DFT results

SSiTe (P21/c, no. 14) by r²SCAN+rVV10 with independent particles and HSE06's gap, at long wavelengths => Δn(ω→0) in the IPA 0.267, static refractive index in the independent-particle approximation 2.47
Li2O6TeTi (P2/c, no. 13) by r²SCAN with independent particles and HSE06's gap, at long wavelengths => Δn(ω→0) in the IPA 0.159, static refractive index in the independent-particle approximation 1.97